Computed values

molybdenite (molybdenum disulfide) [P63/mmc] by r2SCAN => optical dielectric constant 11.69 [observed: electronic permittivity 15.2 (2H, in the basal plane, 298 K, Lorentz oscillator reflectance fit)]
Zn(IO3)2 [P21] by r2SCAN => optical dielectric constant 3.89, lowest zone-centre optical mode frequency 60 cm-1, maximum zone-center phonon frequency with LO-TO splitting 823 cm-1, mean infrared-active phonon frequency 214 cm-1
KCu2NbS4 [P2] by r2SCAN => optical dielectric constant 4.81
Na2HfF6 [P42/mnm] by r2SCAN => optical dielectric constant 1.95, lowest zone-centre optical mode frequency 38 cm-1, maximum zone-center phonon frequency with LO-TO splitting 596 cm-1
Cs2TiF6 [P-3m1] by r2SCAN => optical dielectric constant 2.36, lowest zone-centre optical mode frequency 57 cm-1, maximum zone-center phonon frequency with LO-TO splitting 647 cm-1
Cu2P2SeS [Cc] by r2SCAN => optical dielectric constant 12.04, lowest zone-centre optical mode frequency 68 cm-1, maximum zone-center phonon frequency with LO-TO splitting 473 cm-1, reciprocal effective permittivity for polarons (1/ε∞ − 1/ε0) 0.0072
vanadium dioxyfluoride (VO2F) [Cc] by r2SCAN => optical dielectric constant 5.16
Na3BeF5 [P4/nmm] by r2SCAN => optical dielectric constant 1.77, lowest optic-mode frequency ω_opt,min 80 cm-1, maximum zone-center phonon frequency with LO-TO splitting 920 cm-1, reciprocal effective permittivity for polarons (1/ε∞ − 1/ε0) 0.383
NaBi5S8 [C2/m] by r2SCAN => optical dielectric constant 11.02
tetragonal CsPb2Br5 [I4/mcm] by r2SCAN => optical dielectric constant 4.44
Ba2Mg(BO3)2 [R-3m] by HSE06 => optical dielectric constant 3.17, lowest zone-centre optical mode frequency 49 cm-1, maximum zone-center phonon frequency with LO-TO splitting 1355 cm-1
potassium tetracyanopalladate(II) (K2Pd(CN)4) [C2/m] by HSE06 => optical dielectric constant 2.25, lowest zone-centre optical mode frequency 53 cm-1, maximum zone-center phonon frequency with LO-TO splitting 2264 cm-1
CuSc(CN2)2 [R-3m] by r2SCAN => optical dielectric constant 5.12
Cs2RbLuF6 [Fm-3m] by r2SCAN => optical dielectric constant 2.14, lowest zone-centre optical mode frequency -66 cm-1, maximum zone-center phonon frequency with LO-TO splitting 504 cm-1
NaBeAs [P63/mmc] by r2SCAN => optical dielectric constant 7.11
NaAuTe [P21/m] by r2SCAN => optical dielectric constant 6.77
GePS [Cmcm] by r2SCAN => optical dielectric constant 7.37, lowest zone-centre optical mode frequency 65 cm-1, maximum zone-center phonon frequency with LO-TO splitting 458 cm-1, reciprocal effective permittivity for polarons (1/ε∞ − 1/ε0) 0.0303
Na4Al3Ge3O12I [P-43n] by r2SCAN => optical dielectric constant 2.46, lowest zone-centre optical mode frequency 39 cm-1, maximum zone-center phonon frequency with LO-TO splitting 965 cm-1, mean infrared-active phonon frequency 114 cm-1
lithium tetrachloroiodate (LiICl4) [P-1] by r2SCAN => optical dielectric constant 4.14
LuCuS2 [P3m1] by r2SCAN => optical dielectric constant 7.68, lowest zone-centre optical mode frequency 81 cm-1, maximum zone-center phonon frequency with LO-TO splitting 360 cm-1, mean infrared-active phonon frequency 166 cm-1
SrCuSeF [P4/nmm] by r2SCAN => optical dielectric constant 5.33, lowest zone-centre optical mode frequency 41 cm-1, maximum zone-center phonon frequency with LO-TO splitting 381 cm-1